Computed values

Nb2B (R3m) by HISS → calculated band gap 0.00 eV
VOsPt2 (P4/mmm) by rev-vdW-DF2+SOC → calculated band gap 0.00 eV
Al5P3As2 (R3m), +2.4% biaxial strain in the (0001) plane, other dimensions held by HSE → calculated band gap 2.17 eV
Al2BP2As (P3m1), -1% biaxial strain parallel to (10-10) by HSE → calculated band gap 1.69 eV